Task: estimate the r²SCAN+rVV10 result for perovskite SrTiO3 with 3 Ba for Sr in 4 formula units (lowest arrangement found, (001) film at -2% biaxial strain, space group P4mm) (remark: not checked against measurements; for one orientation of the dopants).
Answer: strain energy referenced to the fully relaxed, stress-free cell 28.0 meV per formula unit and avg. in-plane stress (tensile +, compressive −) -4.4 GPa

Q: What does r²SCAN on r²SCAN+rVV10 geometries give for a C atom (bonded to 3 H and C; one of 3 alike) of intact adsorbed (2,4-dimethylpentadienyl)(ethylcyclopentadienyl)ruthenium on adsorbate-free W(110) (coverage 0.88 per nm²) (remark: partly dissociated, with a bond stretched by over 18%)?
A: The C Bader charge (ground state) is 0.06 e, the final-state partial charge on C from Bader analysis, including the charge of the core hole is -1.11 e, the increase in the adsorbate's Bader electron population with the core hole (an overestimate of the charge transfer) is 0.67 and the initial-state ΔBE(C 1s) range across like atoms (max − min) is 0.45 eV.

Q: What does PBEsol ΔSCF on r²SCAN+rVV10 geometries give for an I atom (bonded to Hf; one of 4 alike) of intact adsorbed HfI4 on (2×1)-reconstructed Si(100) surface with one Si–OH and one Si–H per dimer, all Si–OH on the same side of the row (coverage 0.85 per nm²) (remark: not checked against measurements)?
A: The I 3d5/2 binding energy minus that of I bonded to Hf in gaseous HfI₄ is -2.20 eV.

Q: What does r²SCAN+rVV10 give for titanium cluster containing 3 atoms, supported on copper(100) (lowest form found, unreacted with the surface) (remark: this method missed its lab check)?
A: The average adatom–adatom binding energy per atom of the cluster, isolated-adatom reference (positive = attractive) is 0.55 eV, the detachment energy of one atom to an isolated adatom is 1.01 eV, the per-atom energy with the bulk metal as zero is 0.88 eV and the binding energy per atom relative to free atoms (positive = bound) is 4.00 eV.

Task: estimate the RPBE//rev-vdW-DF2 result for CH₃C(O)NC(a) → CH₃CO(a) + CN(a) on the iridium (111) surface (remark: not checked against measurements).
Answer: reaction energy E_rxn, non-interacting separate adsorbates 0.40 eV

Q: What does RPBE//rev-vdW-DF2 give for SiH₂Cl₂(ads) → SiHCl₂(ads) + H(ads) on Ni-terminated δ-Ni₂Si(100) (axes b < a < c) (remark: not checked against measurements)?
A: The reaction energy E_rxn, non-interacting separate adsorbates is -0.07 eV.

Q: What does HSE06 (partly with r²SCAN force constants) + T-matrix and Boltzmann transport give for Hf on B's site in cubic BAs in F-43m (charge +1, Hf relaxed off the site, no free-carrier scattering, 1e20 defects/cm³) (remark: the same calculation in r2SCAN missed its lab check on dopants that give free carriers; from a small supercell, whose images affect the defect strongly)?
A: The defect contribution to the mean phonon scattering rate at 1.5 THz is 3.1 ns⁻¹, the defect contribution to the mean phonon scattering rate at 2 THz is 30 ns⁻¹, the defect contribution to the mean phonon scattering rate at 3 THz is 250 ns⁻¹, the defect contribution to the mean phonon scattering rate at 4 THz is 130 ns⁻¹, the defect contribution to the mean phonon scattering rate at 6 THz is 100 ns⁻¹ and the defect contribution to the mean phonon scattering rate at 8 THz is 100 ns⁻¹.

Q: What does HSE06 (relaxed in HSE06) + transition-state theory with r²SCAN prefactors give for oxygen vacancy in amorphous In–Ga–Zn–O (In:Ga:Zn = 10:1:1) (remark: a learned potential made the glass; not checked against measurements)?
A: The standard deviation over samples of the activation energy of the defect's diffusivity at charge +2, 100 to 400 °C is 0.10 eV.